According to r2SCAN+rVV10 with independent particles and HSE06's gap, Rb2La3AsS4 (R-3m, rhombohedral) (gap: HSE06, wavelength: 589, thickness: 500) has an electronic contribution to the relative permittivity at the independent-particle level of 5.85.

According to r2SCAN+rVV10 with independent particles and G0W0's gap, Rb5NaSe3 (Amm2, orthorhombic) (gap: G0W0, wavelength: 589, thickness: 500) has an electronic contribution to the relative permittivity at the independent-particle level of 3.39.

According to r2SCAN with independent particles and HSE06's gap, HfO2 (Pca21) (gap: HSE06, wavelength: 589, thickness: 500) has an electronic contribution to the relative permittivity at the independent-particle level of 4.38. In the lab, HfO2 (phase not stated) shows an electronic permittivity of 4 (refractive index squared).

According to PBE with independent particles and HSE06's gap, PmLuO3 (Cm, monoclinic) (gap: HSE06, wavelength: 589, thickness: 500) has an electronic contribution to the relative permittivity at the independent-particle level of 4.19.